Q: What does r²SCAN+rVV10 give for a surface O atom (bonded to 2 Hf, and to Hf of the adsorbate; 0.6 Å below the adsorbate-free surface's top heavy atom) beside the adsorbed product of the step O-HfBr3* + H2O → O-HfBr2(OH)* + HBr (earlier: HfBr4 binds at O-H and loses Br as HBr) on hydroxylated monoclinic HfO2(-111) surface (2.3 terminal OH/nm², 2.3 bridging OH/nm²) (surface concentration Γ = 0.76 nm⁻²) (remark: the product may have lower forms)?
A: The shortest O–Hf bond is 2.13 Å, the longest O–Hf bond length is 2.24 Å and the bond length between surface O and adsorbate Hf is 2.00 Å.